TiCo2Al [P4/mmm], (110) surface, 8.3 Å film
functional: LDA
mean density of states in a window of roughly ±0.2 eV centred on E_F: 0.465 states/eV per atom

AuIn [P4/mmm], (110)-oriented surface, 10.7 Å film
functional: PBE
mean density of states in a window of roughly ±0.2 eV centred on E_F: 0.329 states/eV per atom

PdSe (palladium(II) selenide) [P63/mmc], (11-20)-oriented surface, 5.7 Å film
functional: r2SCAN
mean density of states in a window of roughly ±0.2 eV centred on E_F: 0.503 states/eV per atom

rhombohedral nickel subsulfide, (0001)-oriented surface, 4.7 Å film
functional: PBE
mean density of states in a window of roughly ±0.2 eV centred on E_F: 1.378 states/eV per atom

1T-platinum diselenide [P-3m1]
functional: LDA
mean density of states in a window of roughly ±0.2 eV centred on E_F: 0.258 states/eV per atom

ZrTiSe4 [P2/m]
functional: PBE+D3(BJ)
mean density of states in a window of roughly ±0.2 eV centred on E_F: 0.216 states/eV per atom

Li2AgPb, (110) thin film, about 9 Å thick, with Sb for the outermost Pb
functional: PBE
mean density of states in a window of roughly ±0.2 eV centred on E_F: 0.267 states/eV per atom

NiSi (nickel monosilicide), (100) thin film, about 8 Å thick
functional: LDA
mean density of states in a window of roughly ±0.2 eV centred on E_F: 0.577 states/eV per atom

TiSi2, (001) film, about 8 Å thick, with Hf for the outermost Ti
functional: PBE
mean density of states in a window of roughly ±0.2 eV centred on E_F: 0.534 states/eV per atom

V2CO [R-3m], (11-20)-oriented surface, 4.4 Å film
functional: LDA
mean density of states in a window of roughly ±0.2 eV centred on E_F: 0.815 states/eV per atom

Li5Sn2 [R-3m]
functional: SCAN
mean density of states in a window of roughly ±0.2 eV centred on E_F: 0.167 states/eV per atom

CoNiGeSi [P21/m], (001) surface, 17.6 Å film
functional: r2SCAN
mean density of states in a window of roughly ±0.2 eV centred on E_F: 0.432 states/eV per atom

RhNiAs [P4/nmm], (100)-oriented surface, 3.6 Å film
functional: PBEsol
mean density of states in a window of roughly ±0.2 eV centred on E_F: 0.820 states/eV per atom

face-centered cubic tin
functional: LDA
mean density of states in a window of roughly ±0.2 eV centred on E_F: 0.511 states/eV per atom
avg. Fermi velocity v_F: 15.55 10⁵ m/s

BaCu2As2 [I4/mmm], (101) surface, 7.9 Å film
functional: PBE+D3(BJ)
mean density of states in a window of roughly ±0.2 eV centred on E_F: 0.453 states/eV per atom

Nb2WCN2 [Amm2], (010)-oriented surface, 4.4 Å film
functional: PBEsol
mean density of states in a window of roughly ±0.2 eV centred on E_F: 0.766 states/eV per atom

theta-tantalum nitride, (11-20)-oriented surface, 5.9 Å film
functional: PBEsol
mean density of states in a window of roughly ±0.2 eV centred on E_F: 0.560 states/eV per atom

PtNiGe2 [Pmn21]
functional: optB86b-vdW
mean density of states in a window of roughly ±0.2 eV centred on E_F: 0.300 states/eV per atom

TiNbGe2Si2 [C2], (100)-oriented surface, 8.5 Å film
functional: r2SCAN
remark: doubtful: the k-mesh, or the interpolation on it, may be too coarse
mean density of states in a window of roughly ±0.2 eV centred on E_F: 0.550 states/eV per atom

Ag2PdSn [P21/m], (010)-oriented surface, 9.4 Å film
functional: PBEsol
remark: doubtful
mean density of states in a window of roughly ±0.2 eV centred on E_F: 0.423 states/eV per atom

IrNiGe2 [Pmn21], (100)-oriented surface, 3.6 Å film
functional: PBE
mean density of states in a window of roughly ±0.2 eV centred on E_F: 0.743 states/eV per atom

Pb2Si [Imm2], (010) surface, 20.8 Å film
functional: LDA
remark: doubtful: the cells may differ in a second way, such as a distortion that only some of them made, so their differences needn't come from the stated change
mean density of states in a window of roughly ±0.2 eV centred on E_F: 0.327 states/eV per atom

B1 zirconium carbide, (001)-oriented surface, 9.4 Å film
functional: PBE
mean density of states in a window of roughly ±0.2 eV centred on E_F: 0.154 states/eV per atom

full-Heusler MnNi2Sb
functional: r2SCAN
mean density of states in a window of roughly ±0.2 eV centred on E_F: 0.479 states/eV per atom
avg. Fermi velocity v_F: 5.003 10⁵ m/s
spin polarization near the Fermi level: -14.30 %
maximum local spin moment: 3.847 μ_B